Simulation summary

Sc2BCl2 in P-3m1; r2SCAN+rVV10; density 2.99 g/cm³; cohesive energy 5.04 eV/atom; states at Fermi level 0.303 per eV per atom
WGaAl4 in P6322; r²SCAN; density 6.62 g/cm³; energy above competing phases 33 meV/atom; cohesive energy 4.32 eV/atom; states at Fermi level 0.13 per eV per atom
CdClF in P4/nmm; r²SCAN; density 5.36 g/cm³; energy above competing phases 76 meV/atom; cohesive energy 2.94 eV/atom
half-Heusler PdMgSb; r²SCAN; density 6.72 g/cm³; cohesive energy 3.45 eV/atom; states at Fermi level 0.404 per eV per atom
GaSr6Ge in Amm2; r²SCAN; density 3.30 g/cm³; energy above competing phases 65 meV/atom; states at Fermi level 0.66 per eV per atom
Pd3MgLu2 in P4/mmm; GGA-PBEsol; density 10.52 g/cm³; states at Fermi level 0.42 per eV per atom
tungsten dioxydiiodide in Imm2; r2SCAN+D4; density 6.29 g/cm³; energy above competing phases -28 meV/atom [measured: WO2I2 (monoclinic): density 6.39 g/cm³ (298 K)]
RuMoZr2 in Fm-3m; DFT-LDA; density 9.29 g/cm³; states at Fermi level 0.95 per eV per atom
BeCdF4 in I41/a; r²SCAN; density 5.17 g/cm³; energy above competing phases 1 meV/atom; cohesive energy 4.40 eV/atom
In3S4 in Fd-3m; r2SCAN+rVV10; density 4.72 g/cm³; energy above competing phases 72 meV/atom; cohesive energy 3.57 eV/atom; states at Fermi level 0.31 per eV per atom
elpasolite GaKRb2F6; r²SCAN; density 3.85 g/cm³; energy above competing phases -17 meV/atom; cohesive energy 4.11 eV/atom
Cu5LiBr6 in P3m1; optB86b-vdW; density 4.99 g/cm³; energy above competing phases 57 meV/atom